Calculated properties

[r²SCAN] Ba2GaTaO6 (space group Fm-3m): mass per unit volume = 7.88 g/cm³, formation energy with respect to competing phases = -13 meV per atom, E_coh per atom = 6.20 eV/atom
[HSE] BiHgF5 (space group P3m1): ΔEf = -1.94 eV/atom
[r2SCAN+U] NaCa2Fe2O5 (space group P1): mass per unit volume = 4.16 g/cm³
[r²SCAN] Li2CuS2 (space group P-4m2): magnetization M = 0.00 Bohr magnetons per atom
[r²SCAN] CsBaBr3 (space group Cmcm): r2SCAN high-frequency relative permittivity = 2.79
[r²SCAN] Cs3RhH4 (space group I4/mmm): average volume per atom = 21.7 Å^3/atom
[r²SCAN] angelellite (Fe4O3(AsO4)2): mass per unit volume = 4.82 g/cm³, formation energy with respect to competing phases = 4 meV per atom, E_coh per atom = 4.80 eV/atom [lab value: density 4.95 g/cm³ (angelellite, measured specific gravity, natural mineral with some Sb)]
[GGA-PBE] LT-TbTiGe (remark: 4f levels left out): calculated band gap = 0.00 eV
[r²SCAN] K2CrTcO6 (space group Fm-3m): ΔEf = -1.89 eV/atom
[r2SCAN+rVV10] Tl2Pb2Si2O7 (space group P-3m1): ΔEf = -2.02 eV/atom
[r²SCAN] thallium monosulfide (space group R-3m): mass per unit volume = 7.76 g/cm³, formation energy with respect to competing phases = 25 meV per atom, E_coh per atom = 2.83 eV/atom, Fermi-level density of states = 0.046 per eV per atom [lab value: TlS (tetragonal, I4/mcm): density 7.62 g/cm³]
[r²SCAN] Li9Sn2Si (space group P3m1): average volume per atom = 16.6 Å^3/atom